{"formula": "HfTaN", "sg": "P4/nmm", "case": "(100) surface, 8.2 Å thick film", "xc": "DFT-r2SCAN", "near-Fermi-level density of states (DOS, window half-width ≈ 0.2 eV) [states/eV per atom]": 0.624}
{"formula": "Pb2Cd2SnSe5", "sg": "R-3m", "case": "(11-20) surface, 6.3 Å thick film", "xc": "DFT-HSE06", "remark": "doubtful", "calculated bandgap [eV]": 0.25}
{"formula": "Li2SrSe2", "sg": "P-3m1", "case": "(11-20) surface, 12.9 Å film", "xc": "HSE12s", "EA [eV]": 1.79}
{"formula": "Pt7Ga2Sn", "sg": "I4/mmm", "xc": "DFT-PBEsol", "heat of formation [eV/atom]": -0.42}
{"formula": "Cu2MoSe4", "case": "sheet", "xc": "vdW-DF3-opt1", "EA [eV]": 4.40}
{"formula": "Ru2CoNi2Al5", "sg": "P4/mmm", "xc": "DFT-HSE06", "calculated bandgap [eV]": 0.00}
{"formula": "Li2B2S5", "sg": "Cmcm", "case": "Sb incorporated on the S sublattice (Sb_S) (site 1 of 3), substitution level 1/30", "xc": "r2SCAN+D4", "calculated maximum bandgap in the neighbourhood of the Fermi energy [eV]": 1.343, "calculated highest occupied to lowest unoccupied eigenvalue gap [eV]": 0.947}
{"formula": "UCoO4", "sg": "Imma", "xc": "DFT-HSE06", "calculated maximum bandgap in the neighbourhood of the Fermi energy [eV]": 2.187, "calculated highest occupied to lowest unoccupied eigenvalue gap [eV]": 2.187, "maximum local spin moment [μ_B]": 2.516}